{"formula": "amorphous Ga19Ge5S76", "xc": "r2SCAN+rVV10", "remark": "a learned potential made the glass", "density [g/cm³]": 2.660, "Young's modulus [GPa]": 18.6, "mean bond length [Å]": 2.225, "formation energy [eV/atom]": -0.286}
{"formula": "non-crystalline silicon aluminum oxynitride (Al/(Si+Al) = 0.17, N/(N+O) = 0.83)", "xc": "r2SCAN+rVV10", "remark": "a learned potential made the glass", "density [g/cm³]": 2.984, "Young's modulus [GPa]": 225, "mean coordination of the cations": 4.06, "mean bond length [Å]": 1.757, "formation energy [eV/atom]": -1.39}
{"formula": "non-crystalline Te0.3Sb0.28Se0.22Si0.2", "xc": "r2SCAN with HSE06's shift", "remark": "a learned potential made the glass; this method failed a lab check: Tauc gap, between like materials", "calculated Tauc gap [eV]": 0.951}
{"formula": "zinc silicon oxide glass (Si/(Zn+Si) = 0.3)", "xc": "r2SCAN with HSE06's shift", "remark": "a learned potential made the glass", "refractive index at 633 nm": 1.781}
{"formula": "amorphous As25Ge14Se48.2Te12.8", "xc": "HSE", "remark": "a learned potential made the glass", "calculated gap without tail states [eV]": 2.06}
{"formula": "amorphous Ge39As26Se35", "xc": "r2SCAN+rVV10", "remark": "a learned potential made the glass", "density [g/cm³]": 4.770, "Young's modulus [GPa]": 33.2, "mean coordination": 3.05, "mean bond length [Å]": 2.460, "formation energy [eV/atom]": -0.0484}
{"formula": "amorphous Co78B15Zr7", "xc": "r²SCAN", "remark": "a learned potential made the glass", "density [g/cm³]": 8.277, "mean coordination": 12.2, "mean bond length [Å]": 2.482, "formation energy [eV/atom]": -0.00569}
{"formula": "non-crystalline La0.55Si0.45O1.72", "xc": "r2SCAN+rVV10", "remark": "a learned potential made the glass", "density [g/cm³]": 4.844, "Young's modulus [GPa]": 69.2, "mean coordination of the cations": 5.88, "mean bond length [Å]": 2.251, "formation energy [eV/atom]": -3.46}
{"formula": "non-crystalline Te0.5Ge0.39S0.11", "xc": "r2SCAN with HSE06's shift", "remark": "a learned potential made the glass; this method failed a lab check: Tauc gap, between like materials", "calculated Tauc gap [eV]": 0.574}
{"formula": "amorphous La31Si30Hf21Y18 oxide", "xc": "r²SCAN", "remark": "a learned potential made the glass", "static dielectric constant": 17.0}
{"formula": "non-crystalline Zn0.51In0.33Hf0.08Sn0.08O1.32", "xc": "r²SCAN", "remark": "a learned potential made the glass", "static dielectric constant": 15.0}
{"formula": "non-crystalline In0.64Sn0.29Zr0.07O1.68", "xc": "r2SCAN with HSE06's shift", "remark": "a learned potential made the glass", "refractive index at 633 nm": 2.112}
{"formula": "non-crystalline Sn0.79Zn0.11Al0.1O1.84", "xc": "r2SCAN+rVV10", "remark": "a learned potential made the glass", "density [g/cm³]": 6.240, "Young's modulus [GPa]": 131, "mean coordination of the cations": 5.61, "mean bond length [Å]": 2.042, "formation energy [eV/atom]": -1.85}
{"formula": "amorphous Al71Hf29 oxynitride with 11% N", "xc": "r²SCAN", "remark": "a learned potential made the glass", "static dielectric constant": 12.7}
{"formula": "amorphous Sb31Te69", "xc": "r2SCAN with HSE06's shift", "remark": "a learned potential made the glass; this method failed a lab check: Tauc gap, between like materials", "calculated Tauc gap [eV]": 0.604}
{"formula": "amorphous Sb25Si13Ge11Te51", "xc": "r2SCAN with HSE06's shift", "remark": "a learned potential made the glass; this method failed a lab check: Tauc gap, between like materials", "calculated Tauc gap [eV]": 0.715}
{"formula": "amorphous Sb41Se59", "xc": "r2SCAN+rVV10", "remark": "a learned potential made the glass", "density [g/cm³]": 5.229, "Young's modulus [GPa]": 19.9, "mean coordination": 2.51, "mean bond length [Å]": 2.648, "formation energy [eV/atom]": -0.189}
{"formula": "non-crystalline silicon aluminum oxynitride (Al/(Si+Al) = 0.05, N/(N+O) = 0.53)", "xc": "r2SCAN with HSE06's shift", "remark": "a learned potential made the glass", "calculated Tauc gap [eV]": 5.35, "refractive index at 633 nm": 1.794}
{"formula": "non-crystalline silicon aluminum oxynitride (Al/(Si+Al) = 0.33, N/(N+O) = 0.65)", "xc": "r2SCAN with HSE06's shift", "remark": "a learned potential made the glass", "calculated Tauc gap [eV]": 4.91, "refractive index at 633 nm": 1.906}
{"formula": "amorphous Fe77B13Mo10", "xc": "r²SCAN", "remark": "a learned potential made the glass", "density [g/cm³]": 7.796, "mean coordination": 12.5, "mean bond length [Å]": 2.547, "formation energy [eV/atom]": 0.117}
{"formula": "amorphous Si78Y22 oxynitride with 32% N", "xc": "r²SCAN", "remark": "a learned potential made the glass", "formation energy [eV/atom]": -2.427}
{"formula": "non-crystalline Te0.55Sb0.27As0.18", "xc": "r2SCAN with HSE06's shift", "remark": "a learned potential made the glass", "refractive index at 1550 nm": 4.836}
{"formula": "non-crystalline Hf0.47Ti0.29Lu0.24O1.88", "xc": "r²SCAN", "remark": "a learned potential made the glass", "static dielectric constant": 21.8}
{"formula": "amorphous Si95Zr5 oxynitride with 59% N", "xc": "r2SCAN+rVV10", "remark": "a learned potential made the glass", "density [g/cm³]": 2.927, "Young's modulus [GPa]": 168, "mean coordination of the cations": 4.08, "mean bond length [Å]": 1.733, "formation energy [eV/atom]": -1.77}